Simulation summary

rev-vdW-DF2 predicts that MoOCl₄(ads) on CO-precovered Mo(321) with a CO areal density of 7.2 × 10^14 cm⁻² (1.11 nm² of surface per periodic cell) (remark: the layer rearranges into a higher form than its reference, and a lower one may exist; it may split as it lands) has a net Bader charge on the adsorbate of -1.80 e, a work function change on adsorption of 0.45 eV and a highest harmonic wavenumber of the adsorbate of 570 cm-1. PBEsol ΔSCF on r2SCAN geometries gives C on O's site next to Zr on Al's site in alpha-Al2O3 [R-3c] (charge -1, atom: Al with 1 C at 1.86 Å and 5 O at 1.88 to 2.06 Å, 1.9 Å from the defect) (remark: such values missed their lab check, which had only other elements) a core-level Al 2p binding-energy shift (relative to the perfect crystal) of -1.52 eV. rev-vdW-DF2 predicts that CH3O adsorbed on Ru(10-15) precovered with 1.2 chd per nm² (1.69 nm² cell, chd: 1,3-cyclohexadiene) (remark: this method missed its lab check on clean surfaces; the clean surface's cell may differ in width) has a change in adsorption energy from the clean surface (positive if weaker) of 0.13 eV. PBEsol on HSE06 geometries predicts that P on Si's site next to P on Si's site in Si2N2O [Cmc21] (charge +1, spin 1/2, about C1 symmetry, nucleus: N with 1 P at 1.67 Å and 2 Si at 1.75 to 1.76 Å, 1.67 Å from the atom with the most spin) (remark: this charge is never the stable one) has an isotropic ¹⁴N hyperfine coupling a of 26.9 MHz, an axial ¹⁴N hyperfine coupling b (A∥ = a + 2b) of 4.23 MHz, a quadrupole coupling eQVzz/h of ¹⁴N of -2.65 MHz and a net spin on the atom (in its Voronoi cell) of 0.083 electrons. binary-encounter-Bethe (BEB) theory on Hartree-Fock orbitals with an ωB97M-V threshold gives gaseous Mn(MeCp)(CO)2 (name: dicarbonyl(methylcyclopentadienyl)manganese) (remark: not checked against measurements; a ground state's spin is unsure) a total electron-impact ionization cross section at 8 eV of 0.209 Å², a total electron-impact ionization cross section at 10 eV of 0.810 Å², a total electron-impact ionization cross section at 12 eV of 1.72 Å² and a total electron-impact ionization cross section at 15 eV of 3.07 Å². DFT-PBEsol gives Snᵢ diffusion in boron nitride [F4̄3m] (path: the lowest for long-range travel, charge +2) (remark: a rival form or path lies close; not checked against measurements) a lowest principal value of the saddle's elastic dipole less the ground state's orientation average (positive if it expands the crystal) of -34.3 eV, a middle principal value of the saddle's elastic dipole less the ground state's orientation average (positive if it expands the crystal) of 6.7 eV and a highest principal value of the saddle's elastic dipole less the ground state's orientation average (positive if it expands the crystal) of 39.6 eV. CCSD(T) with measured sublimation enthalpies and rev-vdW-DF2's formation energy of the solid predicts that the reaction 2 Ni(CH2CHCH2)Cp(g) + 7 Al(CH3)3(g) + 17/2 H2(g) → Ni2Al3(s) + 2 Al(CH2CHCH2)(CH3)2(g) + 2 AlCp(g) + 17 CH4(g) has a reaction enthalpy at 298 K of -11.64 eV. PW6B95-D3(BJ)//ωB97X-D3(BJ) predicts that the gas-phase reaction Ru(NH₂)Cl₃ + NH₃ → Ru(NH₂)₂Cl₂ + HCl (remark: the same calculation in ωB97M-V missed its lab check on activation energies; the saddle lies below the separated products) has an activation enthalpy at 298 K (from separated reactants, singlet path) of 9.8 kJ/mol.